* low-density a-InGaZnO$_{4}$ (ρ = 4.75 g/cm³), metal atom (of those within 4 Å) whose 1s level changes most at an O vacancy (charge +2): r2SCAN (remark: such values missed their lab check, which had only other elements; a learned potential made the glass; some sites aren't minima in HSE06; some sites include a lasting rearrangement of the glass) 13-site mean of the magnitude of C_Q = eQV_zz/h for In-115 where the atom in question is In 338 MHz, lowest absolute value of C_Q(¹¹⁵In) across 13 sites occupied by indium 174 MHz, upper end of the range of ¹¹⁵In C_Q magnitudes at 13 indium sites 610 MHz, ¹¹⁵In C_Q magnitude std. dev. (1σ, 13 In sites) 120 MHz, mean magnitude of the ¹¹⁵In quadrupolar coupling constant C_Q over the 10 sites coordinated by 4 O 377 MHz, mean magnitude of the ¹¹⁵In quadrupolar coupling constant C_Q over the 3 sites coordinated by 5 O 208 MHz
* H$_{2}$Se on p(2×2)-O/Ru(0001), 0.25 ML O in hcp hollows, coverage 0.99 per nm², intact: RPBE (remark: at best metastable, as a reacted form is lower in r2SCAN+rVV10) shortest bond from adsorbate Se to surface Ru 2.59 Å
* amorphous MoO3 with 4.1 OH per nm² (a model of molybdenum's native oxide), carrying the product of O-H* + MoO2Cl2 → O-MoO2Cl* + HCl, H2 adsorbed, 1.46 nm² cell: r2SCAN+rVV10 (remark: not checked against measurements; one patch of a glass that a learned potential made; the precursor's own reaction is doubtful) E$_{ads}$ of the molecule (negative = bound) -0.04 eV
* 4H-carborundum, Ni$_{i}$ center, 4H polytype, charge +2, spin 1, about C3v symmetry, nucleus: Ni with 6 C at 2.08 to 2.26 Å and 6 Si at 2.15 to 2.56 Å, part of the defect and with the most spin: HSE06 (remark: transition-metal guests' couplings missed their lab check; much of the isotropic part may be the PAW potential's error; the orbital term is left out, and may be large) smallest-magnitude principal value of the ⁶¹Ni hyperfine tensor 58.0 MHz, ⁶¹Ni principal hyperfine coupling constant of intermediate magnitude 58.0 MHz, ⁶¹Ni A-tensor principal value of greatest magnitude 60.5 MHz, core spin-polarization part of the ⁶¹Ni Fermi contact interaction 60.6 MHz
* Cl_i in a-In-Ga-Zn-O (In:Ga:Zn = 5:1:6), at a site where it rests at charge -1 as a chloride ion, with Cl bonded to Zn at 2.31 Å, Zn at 2.37 Å, In at 2.98 Å, Fermi level at the conduction band minimum, against ½Cl2: DD-PBE0 (remark: a learned potential made the glass; not checked against measurements; one site in one model) ΔE$_{f}$ (charge -1) -1.02 eV
* amorphous Al$_{2}$O$_{3}$ with 7.2 OH/nm², reaction [C5H7O2]* + Mo(MeCp)(CO)2(NO) → [C5H7O2]Mo(MeCp)(CO)(NO)* + CO (Mo(MeCp)(CO)2(NO) = dicarbonyl(methylcyclopentadienyl)(nitrosyl)molybdenum) at a full inhibitor layer of acetylacetone (enol) (bound by Hacac + OH* → C5H7O2* + H2O; 3.6 per nm²), less one molecule per cell,, 1.11 nm² cell, gas at 10 Pa: transition-state theory on r2SCAN+rVV10 (remark: not checked against measurements; an unconfirmed saddle; one patch of a glass that a learned potential made; the slab has a lower form; with estimated vibrations) log10(r$_{net}$ / s⁻¹) per site at 150 °C, competing reactions neglected -25.4, log10(r$_{net}$ / s⁻¹) per site at 250 °C, competing reactions neglected -21.1, log10(r$_{net}$ / s⁻¹) per site at 350 °C, competing reactions neglected -18.1
* perovskite SrTiO$_{3}$ with 3 Ti replaced by Sn in a supercell of 8 formula units, one quasi-random cell, stress-free, space group P1, pseudocubic axes a ≤ b ≤ c: LDA (remark: not checked against measurements) a-axis lattice constant 3.897 Å, unit cell parameter b 3.899 Å, unit cell parameter c 3.935 Å, V/f.u. 59.77 Å^3, ⟨B–X–B⟩ angle (B = octahedral cation, X = bridging anion) 165.2 °, largest departure of a unit-cell angle from 90° 0.3 °
* nitrogen substituting for oxygen in amorphous indium gallium zinc oxide (In:Ga:Zn = 10:1:1), at an O site originally bonded to In at 2.01 Å, In at 2.12 Å, In at 2.14 Å, Fermi level at the conduction band minimum, against ½N2 and ½O2: r2SCAN (remark: a learned potential made the glass; not checked against measurements, and a related check on crystals missed; a single hole may be bound too weakly; one site in one model) ΔE$_{f}$ (charge 0) 4.68 eV
* β-PbF2(111), reaction Pb* + 2 F* + Hhfac(g) → Pb vacancy + PbF(hfac)(g) + HF(g) at a top Pb atom (originally bonded to 7 F), 1.35 nm² cell: r2SCAN+rVV10 (remark: this method missed its lab check on which materials etch; the vacancy's form may be peculiar to r2SCAN+rVV10) overall reaction energy, normalized per atom removed 2.32 eV
* amorphous Si$_{3}$N$_{4}$ with 4.3×10¹⁴ cm⁻² NH$_{2}$ and 4.3×10¹⁴ cm⁻² NH, reaction N-H* + SiMe2Cl2 → N-SiMe2Cl* + HCl (SiMe2Cl2 = dichlorodimethylsilane), 1.16 nm² cell: r2SCAN+rVV10 (remark: its edge-sharing tetrahedra may be unusually reactive; one patch of a glass that a learned potential made; other bonds change too; the slab has a lower form) Si-N distance of the bond formed in the reaction, in the product geometry 1.68 Å
* monoclinic HfO2 (P21/c), Si on Hf's site next to interstitial Li, charge -1, C1 symmetry, atom: the defect's Li, with 5 O, 1 Si and 4 Hf as neighbours: r2SCAN largest wavenumber from the one-atom partial Hessian (rest of the lattice frozen) 596 cm^-1, second-highest vibrational wavenumber from the single-atom partial Hessian (all other atoms frozen) 472 cm^-1, Einstein wavenumber along the softest principal axis (all other atoms fixed) 443 cm^-1
* amorphous SiO2 with 4.1 OH per nm², TiCl4 adsorbed on a full inhibitor layer of bis(dimethylamino)dimethylsilane (bound by SiMe2(NMe2)2 + H* → SiC4H12N* + C2H7N; 2.1 per nm²), less one molecule per cell,, 1.45 nm² cell: optB88-vdW//r2SCAN+rVV10 (remark: not checked against measurements; one patch of a glass that a learned potential made; the reference layer relaxed to a lower form; the slab has a lower form) E$_{ads}$ of the molecule (negative = bound) -0.51 eV
* RP-phase Sr$_{5}$Ti$_{4}$O$_{13}$, (001) film at +3% biaxial strain, space group Cmc21, the ideal Ruddlesden-Popper cell's axes a ≤ b, single domain at 0 K and fixed strain: PBEsol (remark: the same calculation in r2SCAN+rVV10 missed its lab check; the cell is polar, so this may be a frozen ferroelectric's response) mean static relative permittivity 43.1, total (electronic + ionic) out-of-plane dielectric constant 31.2, static relative permittivity along the a axis 49.1, static dielectric constant along b 49.1, ε$_{c}$(0) 31.2
* AlN (wurtzite), Y content 8.33% of cation sites, (0001) film at +3% biaxial strain, one quasi-random Al44Y4N48 cell, single domain: r2SCAN+rVV10 (remark: not checked against measurements) e$_{33}$ 2.32 C/m2, e$_{31}$ -0.48 C/m2, e$_{15}$ -0.13 C/m2, e$_{31}$,f -1.46 C/m2
* an O vacancy near the interface of amorphous Al2O3 on amorphous InGaZnO4, 2.0 Å into the amorphous Al2O3 from interface 2, at a site bonded to 2 Al: TASK (remark: one site in one model; one charge is only metastable; not converged with the cell's size; a lower structure may be missing; the same calculation in HSE06 missed its lab check) +2/+1 trap level above the valence band edge of amorphous InGaZnO$_{4}$ 4.20 eV, +2/0 trap level above the valence band edge of amorphous InGaZnO$_{4}$ 3.24 eV
* gas-phase reaction W(CO)5(NMe3) → W(CO)4(NMe3) + CO: r2SCAN-D4//PBE0-D3(BJ) (remark: this method missed its lab check) bond dissociation energy at 298 K (as an enthalpy) 183.7 kJ mol⁻¹